Simulation summary

Mo (Im-3m, no. 229), step edge parallel to [1-10] between (110) terraces, non-reconstructed (9 9 -2) vicinal slab, 1 ML step height, 14.1 Å terrace width; RPBE on rescaled PBEsol geometries (remark: the same calculation in r2SCAN+rVV10 missed its lab check); formation energy per step-edge period: 692 meV; E_step per unit length: 154.2 meV/Å
CoSi2, loosely packed step along the [11-2] direction on the (111) facet, cubic fluorite, unreconstructed, terrace termination: full Si-Co-Si layer, step height: one layer, vicinal plane: (132), terrace width: 7.5 Å, edge: second lowest in PBEsol energy at midpoint μ, least coordinated edge atom: Si (CN 5), edge composition: stoichiometric; GGA-PBEsol (remark: the same calculation in r2SCAN+rVV10 missed its lab check); formation energy per step-edge period: 1861 meV; E_step per unit length: 285.9 meV/Å
NiAl (Pm-3m, no. 221), surface step running in the [011] direction on the (100) facet with aluminum termination, unreconstructed, one layer high, from the vicinal (3 -1 1) surface with terraces 6.1 Å wide, third lowest-energy edge termination in PBEsol at midway chemical potentials, whose least coordinated atom is Al with 4 neighbours, with 1 more Al atom per period than the crystal and its terraces would have; r2SCAN+rVV10 on rescaled PBEsol geometries (remark: this method missed its lab check; run without spin, though a magnetic state lies lower); formation energy per step period at the center of the chemical potential range bounded by the pure elements: 1374 meV; step formation energy β per unit length (chemical potentials halfway between the elemental limits): 340.1 meV/Å; step formation energy per period in the Ni-rich limit (μ_Ni of pure Ni): 2063 meV; step formation energy per period in the Al-rich limit (μ_Al of pure Al): 685 meV
RuAl (Pm-3m, no. 221), surface step running in the [010] direction on the (100) facet with aluminum termination, stepped (401) surface, 11.9 Å terraces separated by unreconstructed monolayer-high steps, edge termination favored by PBEsol at the middle of the chemical potential range, least coordinated site Al with 6 neighbors, 0.5 Al atoms per period above the bulk-plus-terrace count; RPBE on rescaled PBEsol geometries (remark: the same calculation in r2SCAN+rVV10 missed its lab check); formation energy per step period at the center of the chemical potential range bounded by the pure elements: 885 meV; step formation energy β per unit length (chemical potentials halfway between the elemental limits): 292.9 meV/Å; step formation energy per period in the Ru-rich limit (μ_Ru of pure Ru): 1199 meV; step formation energy per period in the Al-rich limit (μ_Al of pure Al): 570 meV